Computed values

* Ni5O6 (C2/m): HSE atomic volume 9.6 Å3/atom